DFT results

Task: estimate the HSE06 hybrid DFT result for a sheet of AcFBrI.
Answer: lattice constant a 4.410 Å and geometric thickness (center to center of the outermost atoms) 4.239 Å

Q: What does r2SCAN+D3(BJ) give for Hg3As2Cl2 in P-1?
A: The lattice constant a is 4.386 Å, the length of lattice vector b is 5.967 Å and the c lattice constant is 8.345 Å.

Task: estimate the r2SCAN meta-GGA result for BaCu$_{2}$Si in #166.
Answer: lattice constant a 4.167 Å and c lattice constant 16.93 Å

Q: What does DFT (PBEsol) give for HgSe$_{6}$Sn$_{5}$ in #12?
A: The lattice constant a is 7.241 Å, the length of lattice vector b is 12.48 Å, the c lattice constant is 7.232 Å, the calculated density is 6.826 g/cm³, the average nearest-neighbor distance is 2.943 Å and the cell angle beta (conventional cell) is 109.3 degrees.

Q: What does DFT (PBEsol) give for the $\mathrm{Zn_{Ge}}$ defect in Hg2CuTi-type CoGeMn$_{2}$ (1 out of 8) (remark: doubtful)?
A: The lattice constant a is 5.647 Å, the average bond length at the dopant site (8 nearest neighbors) is 2.469 Å and the per-atom volume change ΔV/V$_{0}$ is -0.006 %.

In experiments on ZnSiO3 (amorphous), the density is 3.86 g/cm³ (glass).
Task: estimate the r2SCAN meta-GGA result for zinc metasilicate in #160.
Answer: lattice constant a 3.129 Å, c lattice constant 16.62 Å, calculated density 5.002 g/cm³, average nearest-neighbor distance 1.785 Å and shortest interatomic distance 1.667 Å

Q: What does HSE06 hybrid DFT give for the $\mathrm{In_{Tl}}$ defect in F$_{6}$MgTl$_{2}$Zn in #123 (In doping level: 25%)?
A: The lattice constant a is 5.846 Å, the c lattice constant is 4.132 Å, the average bond length at the dopant site (12 nearest neighbors) is 2.919 Å and the per-atom volume change ΔV/V$_{0}$ is -0.144 %.

Q: What does HSE06 hybrid DFT give for the $\mathrm{C_{Ge}}$ defect in germanium(IV) selenide in #122 (1 out of 10)?
A: The lattice constant a is 5.974 Å, the c lattice constant is 9.356 Å, the average bond length at the dopant site (4 nearest neighbors) is 1.980 Å and the per-atom volume change ΔV/V$_{0}$ is -2.953 %.